Calculated properties

We ran DFT (PBEsol) on PtAg3 [#221] (+2% uniaxial strain along [001], other dimensions held) and found that its near-Fermi-level density of states (DOS, window half-width ≈ 0.2 eV) is 0.342 states/eV per atom, its ⟨v_F⟩ is 8.404 10⁵ m/s, its strain-induced change in total energy is 3.581 meV atom⁻¹ and its uniaxial stress (tension positive) is 3.527 GPa.
When BeCd3S2Se2 [#160] is calculated with PET-MAD-S 1.6 (machine-learned potential), the atomic volume is 24.1 Å³/atom.
We ran DFT-LDA on Rb4SeTe [R-3m] and found that its bulk modulus is 18 GPa.
When Ba3P2S8 [R-3m] is calculated with HLE16, the average electron effective mass is 0.48 mₑ.
We ran HSE06 hybrid DFT on LaPd4Pt [#65] and found that its calculated energy band gap is 0.00 eV.
We ran r2SCAN meta-GGA on monoclinic copper germanium sulfide (+0.8% uniaxial strain along [001]) and found that its strain-induced change in total energy is 0.348 meV atom⁻¹ and its uniaxial stress (tension positive) is 0.766 GPa.
When BaZnOTe [#156] is calculated with DFT (PBEsol), the atomic volume is 24.8 Å³/atom.
We ran SCAN on ordered ScSb0.2As0.8 [#71] (remark: doubtful: it includes the strain energy of another functional's geometry) and found that its E_f is -1.42 eV atom⁻¹.
We ran PET-MAD-S 1.6+D3(BJ) (machine-learned potential) on ordered Mg0.5Cd0.5O [#166] and found that its atomic volume is 11.0 Å³/atom.
When TiIr2Au [#123] (on the lattice of TiIr2Cu) is calculated with DFT (PBEsol), the basal-plane resistivity scaling figure of merit (ρ_0λ) is 9.404 10⁻¹⁶ Ω m² and the ρλ product along [001] is 11.96 10⁻¹⁶ Ω m².
When CaScPt2 [#38] is calculated with DFT (PBEsol), the atomic volume is 19.9 Å³/atom.
When Cu2B2S3Se [C2] (+2% biaxial strain in the (001) plane) is calculated with r2SCAN meta-GGA, the a is 10.64 Å, the unit cell dimension b is 5.114 Å, the length of lattice vector c is 5.056 Å, the crystal density is 4.455 g/cc, the nearest-neighbor distance averaged over all atoms is 2.058 Å and the shortest Cu–neighbor distance in the first coordination shell is 2.264 Å.
When W2IrCu [I4/mmm] is calculated with PBEsol+DMFT, the largest screened d-shell local moment in the paramagnetic phase is 0.009 μB, the largest instantaneous d-electron local moment is 0.487 μB and the m*/m_band is 1.003.
We ran r2SCAN+D3(BJ) on H4SnN2F2 [C2/m] (remark: without LO-TO splitting) and found that its highest-frequency Γ mode without LO–TO splitting is 3505 cm⁻¹.
Measurements on BiSeBr (Pnma) find a density of 6.94 g/cm³ (298 K, X-ray). When bismuth selenobromide [#11] is calculated with HSE06+D3, the a is 6.451 Å, the unit cell dimension b is 4.150 Å, the length of lattice vector c is 7.343 Å, the crystal density is 6.214 g/cc, the nearest-neighbor distance averaged over all atoms is 2.875 Å and the cell angle beta (conventional cell) is 90.86 deg.
When Sr2PbGeO4 [#25] is calculated with DFT (PBEsol) (remark: doubtful), the average electron effective mass is 0.96 mₑ.
We ran DFT (PBEsol) on YTiIrZn [#216] (remark: doubtful: the cell is unstable against strain in DFT) and found that its elastic modulus C11 is 177.8 GPa, its elastic modulus C12 is 108.8 GPa and its elastic modulus C44 is -96.49 GPa.
When MgZn4S3Te2 [#44] is calculated with HSE06 hybrid DFT, the E_f is -0.87 eV atom⁻¹.
When Ti6Rh2MnCo3 [#107] is calculated with r2SCAN meta-GGA, the near-Fermi-level density of states (DOS, window half-width ≈ 0.4 eV) is 0.645 states/eV per atom, the spin polarization P close to the Fermi level is 44.44 % and the maximum site-projected spin moment is 1.461 μB.
When Sn3Si6C [#44] (at 4 GPa) is calculated with vdW-DF2, the near-Fermi-level density of states (DOS, window half-width ≈ 0.2 eV) is 0.133 states/eV per atom.
We ran optB88-vdW on TaMo5 [#65] and found that its near-Fermi-level density of states (DOS, window half-width ≈ 0.2 eV) is 0.530 states/eV per atom.
We ran DFT (PBEsol) on Zr3SnO8 [#121] and found that its E_f is -3.03 eV atom⁻¹.
We ran PET-OMat-S (machine-learned potential) on Mg6ZnO7 [#166] and found that its lowest zone-center optical phonon frequency (negative if imaginary) is 85.29 cm⁻¹, its Tr(κ_L)/3 at room temperature is 11.66 W/m·K, its κ_L (⊥ c, 300 K) is 13.68 W/m·K, its c-axis component of the lattice thermal conductivity tensor at room temperature is 7.620 W/m·K and its mean κ_lat of the monoisotopic crystal at room temperature is 12.21 W/m·K.
When zinc indium selenide [#111] (+2% biaxial strain in the (001) plane, other dimensions held) is calculated with r2SCAN meta-GGA, the lowest zone-center optical phonon frequency (negative if imaginary) is 57.23 cm⁻¹.